{"formula": "Pr12Ni6Ge", "sg": "Im-3", "xc": "r2SCAN", "atomic volume [A^3/atom]": 26.8}
{"formula": "LaCu4AsP2", "sg": "P4/nmm", "xc": "HSE06", "calculated band gap E_g [eV]": 0.00}
{"formula": "CuPt-ordered GaAlAs2", "sg": "R3m", "xc": "G₀W₀@r²SCAN", "calculated G₀W₀ gap [eV]": 1.98}
{"formula": "VMoAs2", "sg": "Pmc2_1", "xc": "r2SCAN", "net magnetization [Bohr magnetons per atom]": 0.00}
{"formula": "Ta3Ga2", "sg": "P4/mbm", "case": "(100) facet", "xc": "r2SCAN", "surface energy σ [J/m2]": 2.61}
{"formula": "CoHf2N2", "sg": "I4/mmm", "case": "neutral vacancy on the N sublattice (V_{N}), μ_N at the N-rich limit", "xc": "r2SCAN", "formation energy [eV]": 3.52}
{"formula": "CaCoSi2O6 pyroxene", "xc": "r²SCAN+U", "G [GPa]": 64, "Young's modulus [GPa]": 163}
{"formula": "Sr5Ge3", "sg": "I4/mcm", "case": "(112) facet", "xc": "r2SCAN", "remark": "on (112), next to Ge and Sr", "r2SCAN H2* dissociation barrier [eV]": 0.00, "energy of dissociatively adsorbed H2 with adjacent fragments, using the r²SCAN functional [eV]": -0.89, "E_TS(H2 dissociation, r²SCAN) [eV]": -0.13}